Calculated properties

gas-phase formation of WO(SiCl3)F3 and SiCl3F from WOF4 and Si2Cl6 by silylation
functional: PW6B95-D3(BJ)//ωB97X-D3(BJ)
remark: not checked against measurements
enthalpic barrier at 298 K from infinitely separated reactants along the singlet reaction path: 144.1 kJ mol⁻¹

Si–Si bond cleavage in the silicon cluster model SiH3-SiH3 by HF2⁻ in aqueous solution, microsolvated by 2 extra waters, 1 mol/L etchant, associative route
functional: B3LYP-D4/C-PCM
remark: this method missed its lab check
G(top) − G(bottom) at 25 °C for the two points that set the ωB97M-V barrier: 116.9 kJ mol⁻¹

a single Nb adatom at an A step (with a square microfacet) of Al(111)
functional: transition-state theory on RPBE with r2SCAN+rVV10's prefactor
remark: the same calculation in r2SCAN+rVV10 missed its lab check on barriers; the adatom is metastable, as it's lower once it enters or rearranges the surface; functionals disagree on its spin; only a scale, as the barrier is under 3 kT
terrace hopping rate per path at 250 °C: 1.6e+11 s⁻¹
terrace hopping rate per path at 400 °C: 2.9e+11 s⁻¹

F diffusion into the stepped Rh(211) surface, 1.4 F/nm², most stable surface site → most stable subsurface site within the top 2.15 Å
functional: BEEF-vdW on rescaled rev-vdW-DF2 geometries
remark: not checked against measurements; the saddle leads to a state with a displaced host atom
overall energy barrier without zero-point correction: 4.01 eV

1T-PtSe2 (monolayer, free-standing), defect: Sn adatom
functional: rev-vdW-DF2
remark: such values missed their lab check
(+2/+1) level relative to the valence band maximum: -0.23 eV
(+2/+1) level's depth below the conduction band minimum: 1.53 eV
ε(+2/+1) − E_vac: -6.09 eV
(+1/0) level relative to the valence band maximum: 0.29 eV
(+1/0) level's depth below the conduction band minimum: 1.01 eV
ε(+1/0) − E_vac: -5.57 eV

amorphous In-Ga-Zn oxide (In:Ga:Zn = 3:1:1), O atom (bonded to 2 In and 1 Ga; 2.99 Å from the defect) at an O vacancy holding one H (charge -1; as H on metal; the missing O was bonded to 3 In and 1 Zn; nearest metals In at 2.0 Å, Zn at 2.2 Å, In at 2.3 Å, In at 2.3 Å and Ga at 3.0 Å)
functional: HSE06 on r2SCAN geometries
remark: such values missed their lab check; a learned potential made the glass; it may ionize in a larger cell; metals trap two of the electrons, and in HSE06 such forms are almost never as stable as charge +1; includes a lasting rearrangement of the glass
nuclear quadrupole coupling constant C_Q of ¹⁷O: 5.46 MHz

Ge at the (21-31) twin boundary in hcp Ru, one solute atom per 0.93 nm²
functional: r2SCAN meta-GGA
remark: only its sign was checked against measurements; the host has moments that may be an artifact
Δ(2γ_int) per solute atom in the Rice-Wang model, solute at its most stable site on either fracture surface (negative = embrittling): -1.45 eV
work of separation with solute minus that without, per area (solute at the most stable site of either fracture surface): -0.25 J/m2

gaseous CClI3, name: chlorotriiodomethane
functional: binary-encounter-Bethe (BEB) theory on G0W0 levels//ωB97X-D3(BJ)
remark: not checked against measurements
70 eV total electron ionisation (EI) cross-section: 21.5 Å²
100 eV total electron ionisation (EI) cross-section: 19.8 Å²
200 eV total electron ionisation (EI) cross-section: 14.5 Å²
500 eV total electron ionisation (EI) cross-section: 7.98 Å²
1000 eV total electron ionisation (EI) cross-section: 4.71 Å²

an extra Co atom in silicon-rich hydrogenated amorphous silicon nitride (SiN:H) with 13% H, charge 0, mean over cells
functional: r2SCAN meta-GGA
remark: the glass is a bond-switching model; charge or spin leaves the guest in some cells; an electronic state is unsure
M_tot (migration transition state): 1 μB
dNN(Co) at the migration transition state: 1.76 angstrom
glass strain energy at the top of the migration barrier: 2.64 eV

bare (100) surface of TiN, ordered monolayer of the phosphonic acid C11H26NO3P (R-PO(OH)2 → RPO3H* + ½ H2, R = 11-aminoundecyl), areal density 3.2 nm⁻², 2-molecule supercell
functional: rev-vdW-DF2
remark: this kind of calculation missed its lab check
adlayer thickness from the outermost atom of the uncoated surface to that of the adsorbates, disregarding hydrogen: 11.4 angstrom

adlayer of atomic H on Al-terminated D023-ZrAl3(110), slab area 1.47 × 10⁻¹⁴ cm² per cell
functional: RPBE//rev-vdW-DF2
remark: not checked against measurements; the surface itself rearranges
adsorbate formation energy averaged over the layer, 23.8 nm⁻², with the chemical potential set by H2(g): 0.12 eV

pristine Ti(0001), C atom (in C6H5CoO; bonded to O and Co, and to 3 Ti of the surface) of the adsorbed product of the step CoCp(CO)2 → Co(C5H5)(CO)* + CO*, adsorbate coverage of 0.84 per nm²
functional: RPBE ΔSCF on r2SCAN+rVV10 geometries
remark: its lab check passed, but had no case like this; the product may have lower forms
C 1s core-level binding energy (CLBE, Fermi-level reference, aligned to one measured peak): 284.03 eV

pristine Ta(110), ordered monolayer of the phosphonic acid C8H19O3P (R-PO(OH)2 → RPO3* + H2, R = octyl), areal density 3.72 nm⁻², 2-molecule supercell
functional: optB88-vdW on rev-vdW-DF2 geometries
remark: not checked against measurements; noisy by about 0.05 eV
substrate work function before coating: 4.99 eV

amorphous In-Ga-Zn oxide (In:Ga:Zn = 4:2:3), O atom (bonded to 2 In and 1 Ga; 2.58 Å from the defect) at an O vacancy with one H 2.2 Å away (charge -1; as H on metal; the missing O was bonded to 1 In, 1 Ga and 2 Zn; the metals nearest to the vacant site are Zn at 1.4 Å, Ga at 1.5 Å, Zn at 2.0 Å, In at 2.4 Å and Zn at 3.4 Å)
functional: r2SCAN meta-GGA
remark: such values missed their lab check; a learned potential made the glass; it may ionize in a larger cell; metals trap two of the electrons, and in HSE06 such forms are almost never as stable as charge +1
nuclear quadrupole coupling constant C_Q of ¹⁷O: 4.24 MHz
EFG tensor asymmetry: 0.81

W(110)/a-SiO2/W(110) stack with 1.8 extra O atoms per nm², O atom (bonded to 1 Si at 1.64 Å and 2 W at 2.07 to 2.20 Å; 2.5 Å from the defect's centre; 1.6 Å into the amorphous SiO2 from the electrode's outer plane) at a W vacancy (in the electrode's outer plane) in a stack
functional: PBEsol ΔSCF on r2SCAN geometries
remark: atoms' shifts narrowly missed their lab check; one small model of the interface; the stack has a lower, rebuilt form
defect-induced shift in the O 1s binding energy of the same atom: -0.41 eV
initial-state component of the O 1s CLS vs. the same atom in the defect-free cell: -0.56 eV
O 1s ΔBE, final-state part (with defect minus without, same atom): 0.15 eV

hydroxylated α-cristobalite SiO2(101) (single silanols, 4.9 OH/nm²), reaction Sn-O-H* + SiH(NMe2)3 → Sn-O-SiH(NMe2)2* + HNMe2 (next cycle's ligand exchange; following O-H* + SnCl4 → O-SnCl3* + HCl and then O-SnCl3* + H2O → O-SnCl2(OH)* + HCl and then O-SnCl2(OH)* + H2O → O-SnCl(OH)2* + HCl and then O-SnCl(OH)2* + H2O → O-Sn(OH)3* + HCl; the grafted Sn is bonded to one O and one OH of the surface), simulation box cross-sectional area: 1.63 nm2
functional: rev-vdW-DF2//r2SCAN+rVV10
remark: not checked against measurements; the starting surface has a lower form
ΔE_rxn (separated reactants → separated products): -1.25 eV
reaction energy at the best site found, after byproduct desorption and relative to the separated reactants: -1.33 eV
energy of the adsorbed products relative to the separated reactants, prior to desorption: -1.96 eV
energy change on desorption of the product molecule (adsorbed → gas): 0.70 eV

amorphous phase of In-Ga-Zn-O with 2:3:1 cation stoichiometry, In atom (neighbours O at 2.08, 2.12, 2.25 and 2.27 Å; H at 1.75 Å; nearest metal Ga at 3.28 Å; 1.75 Å from the defect) at an O vacancy with one H 2.9 Å away (charge -1; as H on metal; the missing O was bonded to 1 In and 2 Ga; the metals nearest to the vacant site are Ga at 1.4 Å, Ga at 1.6 Å, In at 2.2 Å, Ga at 2.8 Å and Ga at 3.5 Å)
functional: LAK on r2SCAN geometries
remark: such values missed their lab check, which had only other elements; a learned potential made the glass; metals trap two of the electrons, and in HSE06 such forms are almost never as stable as charge +1
¹¹⁵In quadrupolar coupling constant C_Q: -361 MHz
EFG tensor asymmetry: 0.09

rutile TiO2 (P42/mnm, No. 136), Co_Ti
functional: r2SCAN meta-GGA
shortest Co–O bond length, q = -2: 2.01 angstrom
off-centre displacement of the Co atom at charge -2: 0.00 angstrom
shortest Co–O bond length, q = -3: 2.01 angstrom
off-centre displacement of the Co atom at charge -3: 0.00 angstrom

vapor-phase H2S addition to MoO2Br2 producing MoO(OH)(SH)Br2
functional: ωB97X-D3(BJ)
Hirshfeld charge q_Mo in reactant 1: 0.83 e
r(H-S) for the reacting bond of reactant 2: 1.34 angstrom
MBO(H–S) for the reacting bond in the second reactant: 0.99

monoclinic HfO2, v_O-Ca_Hf complex, O site surrounded by 3 Hf atoms averaging 2.08 Å away, m_tot(q = +1) = 1 μB, m_tot(q = 0) = 0 μB
functional: DD-r2SCAN
remark: one charge is never the lowest (negative U)
(+1/0) level relative to the valence band maximum: 1.06 eV
(+1/0) level's depth below the conduction band minimum: 5.52 eV

TaC (Fm-3m, No. 225), Fe_Ta
functional: r2SCAN meta-GGA
partial charge on iron from Bader analysis: 1.15 e
local magnetic moment on Fe: 3.27 μB
defect relaxation volume: -1.6 Å3
shortest Fe-C interatomic distance: 2.24 angstrom

TaN (P-62m, No. 189), ε structure, uniaxial tensile stress in the [10-10] direction
functional: GGA-PBEsol
tensile Cauchy stress σ at a strain of 15%: 45.2 GPa
tensile Cauchy stress σ at a strain of 17.5%: 47.5 GPa
tensile Cauchy stress σ at a strain of 18.6%: 47.9 GPa
tensile Cauchy stress σ at a strain of 20%: 47.8 GPa
tensile Cauchy stress σ at a strain of 22.5%: 42.1 GPa

zinc-blende SiGe, v_Si-B_Ge complex, an ordered alloy, charge 0, C3v symmetry, local vibrational mode: the 3rd highest of 3, 2-fold degenerate, in a phonon gap
functional: PBEsol at r2SCAN's lattice
remark: its lab check passed, but had no case like this; may depend on the cell's size and k-points
harmonic frequency ω: 265 cm-1

near-interface Si vacancy in HfSiO4/Si(001), Si side of interface 1 (upper Si(001) face adjoining HfSiO4), depth 1.8 Å, site with 4 Si neighbors
functional: HSE06 hybrid DFT
remark: one site in one model; shallow levels aren't counted; a nearby site is lower; a lower state of another sort isn't counted; the defect moves or rebonds away from this site; includes a wider rearrangement of the stack
equilibrium charge state at EF = E_VBM of Si: 2 e
stable defect charge at the n-type limit of the Si gap (EF = E_CBM): -2 e